Computed values

When Ca-Zr co-doped wurtzite GaN with 8.33% Ca and 8.33% Zr on the cation sites ((0001) film, 0% biaxial strain, Ga40Ca4Zr4N48 SQS cell, homogeneous polarization switching via the h-BN-like structure) is calculated with LDA (remark: not checked against measurements), the barrier height for polarization switching is 427.2 meV per formula unit, the relative energy of the reversed state (initial state = 0, dopants not redistributed) is 13.0 meV per formula unit and the ½ΔP on switching, c-axis component is 125.2 μC/cm2.
When tetragonal SiO2 (space group P42/mnm) (rutile-type structure, uniaxial tension along [001], other stresses relaxed) is calculated with RPBE (remark: not checked against measurements; in r2SCAN an instability sets in before the peak), the nominal tensile strain at the stress maximum is 25 %.
We ran r2SCAN molecular dynamics on one impact of a neutral 25 eV Ne atom on H-Si(100)(2×1) with one Si-H bond on each dimer atom (normal incidence, impact parameter 1.92 Å to Si (1.2 Å below the top) and 0.14 Å to another Si (2.5 Å below the top), slab at 0 K, depths below the host's highest atom, negative above it) (remark: one trajectory, not a mean) and found that its potential energy change at 217.2 fs is 13.19 eV and its potential energy change at 259 fs is 12.37 eV.
We ran HSE06 on the (C_O–Ti_Zr) defect complex in monoclinic ZrO2 (charge -1, spin 1/2, on the O site with 4 Zr at a mean 2.21 Å, about C1 symmetry, nucleus: C with 1 Ti at 1.99 Å and 3 Zr at 2.26 to 2.35 Å, part of the defect and with the most spin) (remark: this charge is never the stable one) and found that its ¹³C isotropic hyperfine parameter a_iso is 34.2 MHz, its b(¹³C) (where A∥ = a + 2b) is 56.7 MHz, its N↑ − N↓ in the atom's Voronoi cell is 0.708 electrons, its s-projected spin magnetization within the atom's PAW sphere is 0.017 electrons and its p-orbital spin population in the atom's PAW sphere is 0.342 electrons.
We ran HISS on a single N2 molecule in an interstitial position in amorphous InGaZnO4 cooled from the melt at 3 K/ps (at the edge of a void, where it stays intact as N2 at net charge 0, neither N attached to a metal, electron chemical potential at the CBM, N2 gas reservoir) (remark: a learned potential made the glass; not checked against measurements; without dispersion; one site in one model; includes a lasting rearrangement of the glass) and found that its charged-state formation energy (q = 0) is 1.35 eV.
When an O atom (bonded to H and O) of intact adsorbed H2O2 on bare (110) face of InP (adsorbed at an areal density of 0.68/nm²) is calculated with PBEsol ΔSCF on r2SCAN+rVV10 geometries (remark: its lab check passed, but had no case like this; at best metastable, as a reacted form is lower; less sure, as electrons probably drifted into a level that the hole pulls down), the O 1s BE (vs. E_vac of the adsorbate-free surface, one-point calibration to experiment) is 537.65 eV.
We ran r2SCAN on a Ga atom (neighbours O at 1.83, 1.87 and 1.88 Å; H at 1.60 Å; nearest metal Ga at 3.04 Å; 1.6 Å from the defect) at an O vacancy holding one H (charge -1; as H on metal; the missing O was bonded to 1 In, 1 Ga and 1 Zn; nearest metals Ga at 1.7 Å, In at 2.0 Å, Zn at 2.2 Å, Ga at 3.2 Å and Ga at 3.7 Å) in amorphous oxide with a metal composition of In:Ga:Zn = 1:4:1 (remark: not checked against measurements; a learned potential made the glass; metals trap two of the electrons, and in HSE06 such forms are almost never as stable as charge +1; without the cell's charged background, about 0.2 eV higher per unit of positive charge; with the core hole its sign may differ) and found that its initial-state Ga 1s core-level binding energy shift relative to the Ga average in the defect-free film is 0.42 eV and its initial-state gallium 1s core-electron binding energy minus that of the same atom without the defect is 0.35 eV.
When interstitial O atom in the vicinity of the a-Al2O3/a-InGaZnO4 interface (amorphous Al2O3 layer, 5.0 Å away from interface 2, bonded to 1 oxygen when the charge is +2 and to 3 aluminum when it is -2) is calculated with HISS (remark: one site in one model; shallow levels aren't counted; its depth differs with its charge), the stable charge state q at EF = EV (amorphous InGaZnO4) is 2 e and the thermodynamically stable charge state for EF at the a-InGaZnO4 CBM is -2 e.
We ran r2SCAN on an In atom (bonded to 6 O; 3.84 Å from the defect) at an O vacancy holding one H (charge +1; as H on metal; the missing O was bonded to 1 In and 2 Zn; nearest metals Zn at 1.9 Å, In at 1.9 Å, Zn at 1.9 Å, Ga at 3.5 Å and Ga at 3.7 Å) in amorphous oxide with a metal composition of In:Ga:Zn = 1:2:1 (remark: such values missed their lab check, which had only other elements; a learned potential made the glass; includes a lasting rearrangement of the glass) and found that its ¹¹⁵In NMR quadrupolar coupling parameter C_Q is -85 MHz and its quadrupolar asymmetry is 0.74.
When lanthanum and tantalum co-doped Hf0.5Zr0.5O2, monoclinic P21/c polymorph, 6.25% and 6.25% of cation sites respectively (epitaxial constraint: polar phase (001), biaxial strain +2%, orientation of lowest energy for this phase, 1 SQS, Hf14Zr14La2Ta2O64) is calculated with LDA (remark: not checked against measurements), the average clamped static dielectric constant is 20.0, the out-of-plane static dielectric constant at constant strain, long and twofold axes lying in the film plane is 23.1, the orientationally averaged ε∞ is 5.16, the ε_min^S (static, smallest principal value) is 16.5, the intermediate principal component of the static permittivity tensor (clamped) is 20.1 and the largest principal static εr at constant strain is 23.3.
When acid hydrolysis of the In–As bond in the InAs cluster model In(OH)2(H2O)-AsH2 by aqueous H3O⁺ (hydrolytic pathway, 1 M etchant, 6 added explicit waters) is calculated with ωB97M-V/C-PCM//B3LYP-D4 (remark: this method missed its lab check; the change with temperature is unreliable; the metal has fewer neighbors than in many solids, so may react far more easily than its film; the metal may hold too few waters; ωB97M-V's barriers on metals are below measured ones), the lg(k/s⁻¹) per bond from Eyring theory at 80 °C and c(etchant) = 1 mol/L is -3.5 and the lg(k/s⁻¹) per bond from Eyring theory at 160 °C and c(etchant) = 1 mol/L is -0.5.
We ran r2SCAN+rVV10//rev-vdW-DF2 on Zn(C2H5)2(ads) → Zn(C2H5)(ads) + C2H5(ads) on W(110) (remark: the same calculation in rev-vdW-DF2 missed its lab check; it probably has a faster way to split) and found that its ETS − EIS, with the adsorbed reactant as initial state is 0.07 eV and its ETS − E(gas-phase reactant) is -2.16 eV.
When the reaction Ru(chd)(CO)3* → Ru(cyclo[CH2CHCHCHCHCH])(CO)3* + H* on Ru(10-15) precovered with 5.9 NH per nm² (1.69 nm² cell, chd: 1,3-cyclohexadiene) is calculated with rev-vdW-DF2 (remark: the layer rearranges into a higher form than its reference, and a lower one may exist; the search may have missed a lower arrangement of the layer; DFT didn't follow the whole path), the C–H distance in the transition state, breaking bond is 1.64 Å, the ν_imag of the transition state (magnitude, slab frozen) is 984 cm⁻¹, the q_Bader(ads) at the TS is -1.38 e and the ZPVE correction to the forward barrier height is -0.23 eV.
When TiCl4* + SiH3* → TiCl3* + SiH3Cl* on Ti5Si3(0001) (Si/Ti termination) is calculated with RPBE//rev-vdW-DF2 (remark: the program warned about an electronic state; a much lower path may exist; only an estimate, as no saddle converged; further bonds break past the saddle), the activation energy Ea (reference: reactants adsorbed separately) is 2.97 eV.
We ran HSE06 on r2SCAN geometries on an O atom (bonded to 2 In and 1 Zn; 3.70 Å from the defect) at an O vacancy holding one H (charge +1; as H on metal; the missing O was bonded to 3 In and 1 Zn; nearest metals In at 2.1 Å, In at 2.2 Å, In at 2.6 Å, Zn at 3.3 Å and In at 3.4 Å) in amorphous oxide of In and Zn in the atomic ratio 5:1 (remark: such values missed their lab check; a learned potential made the glass) and found that its ¹⁷O quadrupole coupling constant (C_Q) is 4.16 MHz.
We ran r2SCAN on Sb-for-Ta substitution in amorphous Cu50Ta50 (averaged over sites) (remark: this method missed its lab check; a learned potential made the glass; only 2 sites gave a value; sites were chosen for an easy hop of the host's atom) and found that its activation energy of the vacancy hop relative to that of Ta itself (difference in barriers minus vacancy binding) is -0.37 eV.
We ran HSE06 on r2SCAN geometries on an O atom (bonded to 1 Ga and 3 Zn; 3.70 Å from the defect) at interstitial H (charge +1; as a hydroxyl; nearest metals Zn at 2.4 Å, Zn at 2.5 Å, Zn at 2.5 Å, Zn at 2.6 Å and Zn at 2.8 Å) in amorphous oxide of Ga and Zn in the atomic ratio 1:5 (remark: such values missed their lab check; a learned potential made the glass; includes a lasting rearrangement of the glass) and found that its ¹⁷O quadrupole coupling constant (C_Q) is 2.65 MHz.
We ran BEEF-vdW + harmonic transition-state theory on rescaled rev-vdW-DF2 geometries and vibrations on hydrogen in-diffusion at Mo(100) (weakest-bound adatom at 15.1 H/nm² coverage (12 per cell), other adatoms staying on the surface, most stable surface site → most stable site within 2.15 Å below the surface, tunneling neglected) (remark: not checked against measurements) and found that its log10 k (k in s⁻¹) at 200 °C is 0.6, its log10 k (k in s⁻¹) at 300 °C is 2.8 and its log10 k (k in s⁻¹) at 400 °C is 4.3.
We ran LAK on r2SCAN geometries on an O atom (bonded to 2 In and 1 Ga; 2.69 Å from the defect) at an O vacancy holding one H (charge -1; as H on metal; the missing O was bonded to 2 In and 2 Ga; nearest metals Ga at 1.9 Å, In at 2.1 Å, In at 2.2 Å, Ga at 2.3 Å and Ga at 3.6 Å) in amorphous In-Ga oxide (In:Ga = 1:1) (remark: such values missed their lab check; a learned potential made the glass; metals trap two of the electrons, and in HSE06 such forms are almost never as stable as charge +1; the sign means little, as η is near 1) and found that its ¹⁷O quadrupole coupling constant (C_Q) is 3.35 MHz.
When the gas-phase abstraction Rh(acac)(cod) + CH3 → Rh(cyclo[CH2CH2CHCHCH2CHCHCH])(acac) + CH4 (acac: acetylacetonate, cod: 1,5-cyclooctadiene) is calculated with ωB97M-V//ωB97X-D3(BJ) (remark: this method missed its lab check on transition metals' reaction enthalpies), the ΔH of reaction at 298 K is -69.5 kJ/mol, the free enthalpy of reaction ΔrG at 100 °C and 1 bar is -72.7 kJ/mol, the free enthalpy of reaction ΔrG at 200 °C and 1 bar is -73.4 kJ/mol, the free enthalpy of reaction ΔrG at 300 °C and 1 bar is -73.9 kJ/mol and the free enthalpy of reaction ΔrG at 400 °C and 1 bar is -74.5 kJ/mol.
We ran PBEsol on rescaled r2SCAN geometries on decohesion at a (100) layer of interstitial carbon atoms in cubic TiN (space group Fm-3m) (2.79 C/nm² (1 per 4 in-plane primitive cells), charge-neutral cell, cleaved between planes 2.12 Å apart, Ti and N in the outermost layer of both faces) (remark: not checked against measurements) and found that its change in rigid work of separation per C atom relative to the pure crystal is -1.70 eV, its ideal cleavage strength (rigid separation, estimated at the opening where the r2SCAN stress peaks) is 27.0 GPa and its relative change in maximum cleavage stress with respect to the pristine crystal, estimated at the separation where the r²SCAN traction peaks is -19.5 %.
We ran LAK on r2SCAN geometries on Zn2SnO4 (P4122) with 3.12% of the O sites occupied by F (1.5×10²¹ cm⁻³) (ordered neutral dopant array, site next to 3 zinc and 1 tin atoms, undoped r2SCAN cell, site symmetry 1, no spin-orbit coupling) (remark: not checked against measurements; another form is close in energy, and other methods may prefer it) and found that its Fermi level relative to the conduction band minimum of the undoped host at the same electron concentration with a jellium background is 1.366 eV.
We ran r2SCAN+rVV10 on the reaction CH3(g) + H* → CH4(g) (abstraction by a radical) at a surface N atom on hydrogen-covered AlN(000-1) (one top atom in four left bare, the rest capped with H, 1.00 nm² cell) (remark: charges from the smooth valence density) and found that its Bader charge on the reacting N atom in the transition state is -1.86 e, its Bader charge on the reacting H atom in the transition state is 0.25 e and its Bader charge on the reacting C atom in the transition state is -0.10 e.
When gaseous SnH2(AsH3) (name: (arsine)dihydridotin) is calculated with G0W0@ωB97X-D3(BJ)//ωB97X-D3(BJ) (remark: not checked against measurements), the ionization energy of occupied level 2, counted from the highest, degenerate levels grouped is 10.2 eV, the ionization energy of occupied level 3, counted from the highest, degenerate levels grouped is 11.0 eV, the ionization energy of occupied level 4, counted from the highest, degenerate levels grouped is 14.2 eV, the ionization energy of occupied level 5, counted from the highest, degenerate levels grouped is 15.4 eV and the ionization energy of occupied level 6, counted from the highest, degenerate levels grouped is 21.8 eV.